At the r2SCAN+rVV10 level, Fm-3m ThSe(100) on P21/m Ir4Si5(001) shows a work of separation of 2.00 J/m², a shortest distance across of 2.83 Å and a contact potential of -2.04 eV.
According to r2SCAN+rVV10, orthorhombic Y3Ge5(001) grown on cubic NdSe(100) has a work of separation of 1.42 J/m², a shortest distance across of 3.06 Å and a contact potential of 2.02 eV.
According to r2SCAN+rVV10, orthorhombic PtO2(100) grown on monoclinic MgWO4(010) has a work of separation of 0.89 J/m², a shortest distance across of 2.01 Å and an interface dipole of 1.54 eV.
At the r2SCAN+rVV10 level, Fd-3m La2Hf2O7(110) on Fm-3m PbS(110) shows a work of separation of 0.46 J/m², a shortest distance across of 2.33 Å and an interface dipole of -0.19 eV.
At the r2SCAN+rVV10 level, R-3c Al2O3(01-12) on I-42d CuInS2(101) shows a work of separation of 0.67 J/m², a shortest distance across of 2.15 Å and an interface dipole of -1.02 eV.
At the r2SCAN+rVV10 level, tetragonal Hf2Si(211) grown on InSe(0001) (P-6m2) (remark: this method failed a lab check: work of separation) shows a work of separation of 1.35 J/m².
At the r2SCAN+rVV10 level, hexagonal Ti5Si3(0001) grown on tetragonal CuAl2(110) shows a work of separation of 3.33 J/m², a shortest distance across of 2.48 Å and a contact potential of -1.64 eV.
At the r2SCAN+rVV10 level, Ti(0001) on PbWO4(001) (scheelite structure) (remark: the interface didn't stay intact; this method failed its lab check) shows a work of separation of 3.08 J/m², a work of adhesion (at most twice the metal's surface energy) of 3.08 J/m² and a contact angle of 74 degrees.